DFT results

Ba₂AuCu (space group Amm2)
functional: r2SCAN meta-GGA
volume: 33.2 Å³/atom

Sn5S2Se8 (space group C2/m)
functional: rev-vdW-DF2
volume: 25.7 Å³/atom

Mg₄GaSn (space group P4/mmm)
functional: DFT (PBEsol)
volume: 23.9 Å³/atom

Ti₃MoCu₂ (space group P4/mmm)
functional: SevenNet-0 (machine-learned potential)
volume: 15.0 Å³/atom

ZrTaC₂ (space group P4/nmm)
functional: PET-MAD-S 1.6 (machine-learned potential)
volume: 12.1 Å³/atom

NbFe (space group Pm-3m)
functional: SevenNet-l3i5 (machine-learned potential)
volume: 14.3 Å³/atom

GeSeTe (space group C2/m)
functional: r2SCAN+D3(BJ)+SOC
volume: 29.3 Å³/atom

TlHgCl₃ (space group Pnma)
functional: SevenNet-l3i5 (machine-learned potential)
volume: 32.1 Å³/atom

LaTaN₂O (space group Fmmm)
functional: r2SCAN meta-GGA
volume: 13.2 Å³/atom

Zr₁₂In₂BiSb (space group Fm-3)
functional: r2SCAN meta-GGA
volume: 22.6 Å³/atom

W₂Co₃CuNi₂ (space group C2)
functional: r2SCAN meta-GGA
volume: 11.8 Å³/atom

Ba₃Sr (space group Cmcm)
functional: r2SCAN meta-GGA
volume: 62.5 Å³/atom

ScPd₄Au₃ (space group I4/mmm)
functional: DFT (PBEsol)
volume: 15.8 Å³/atom

ZrIn2Ga (space group I4/mmm)
functional: r2SCAN meta-GGA
volume: 20.6 Å³/atom

Ag₂ClBr (space group I-42d)
functional: PET-OMAD-S (machine-learned potential)
volume: 27.2 Å³/atom

La2Co3Ir (space group R-3m)
functional: HSE06 hybrid DFT
volume: 16.3 Å³/atom